Simulation summary

compound	space group	case	theory	remark	result
SiGe	No. 8	at 0.5 GPa	Tersoff (force field)	-	minimum optical phonon frequency ω$_{min}$ at the Γ point (imaginary modes negative) 142.9 1/cm
Mg2PBr	R-3m	-	HSE06@PBE	-	computed E$_g$^dir 2.193 eV
Co$_2$PtAl	No. 47	-	PET-OMat-S (machine-learned potential)	without LO-TO splitting	ω$_{max}$(Γ) 311 1/cm
delafossite YCuO$_2$	No. 166	-0.5% uniaxial strain along [0001]	SevenNet-0 (machine-learned potential)	-	minimum optical phonon frequency ω$_{min}$ at the Γ point (imaginary modes negative) 117.7 1/cm